First-principles data

compound	symmetry	case	theory	remark	result
indium gallium zinc oxide	R3m	tungsten on the gallium site	r²SCAN	-	d_min(W–O), q = +3 1.83 angstrom; Δr(W) from the lattice site, q = +3 0.00 angstrom; d_min(W–O), q = +2 1.83 angstrom; Δr(W) from the lattice site, q = +2 0.08 angstrom
t-zirconium dioxide	-	interstitial tungsten atom	HSE06	this charge state isn't settled	d_min(W–O), q = +6 1.84 angstrom; d_min(W–O), q = +5 1.94 angstrom; d_min(W–O), q = +4 2.09 angstrom; d_min(W–O), q = +2 2.11 angstrom